DFT results

tetragonal NaLaO2 (I4_1/amd, no. 141) | r2SCAN | formation energy per atom -2.9 eV atom⁻¹
Tm2IrGa3 (P63/mmc) | r2SCAN | formation energy per atom -0.9 eV atom⁻¹
hexagonal CoZn3 (P6_3/mmc, no. 194) | r2SCAN | formation energy per atom 0.0 eV atom⁻¹
tetragonal MnNi2 (I4_1/amd, no. 141) | r2SCAN | formation energy per atom -0.2 eV atom⁻¹
skutterudite CoAs3 | r2SCAN+rVV10 | formation energy per atom -0.3 eV atom⁻¹
monoclinic (C5H9N2)(HF2) (P2_1/m, no. 11) | r2SCAN+rVV10 | formation energy per atom -0.4 eV atom⁻¹
monoclinic MgHgF4 (P2_1/c, no. 14) | r2SCAN+rVV10 | formation energy per atom -2.7 eV atom⁻¹
monoclinic La2ZnPtO6 (P2_1/c, no. 14) | r2SCAN | formation energy per atom -2.5 eV atom⁻¹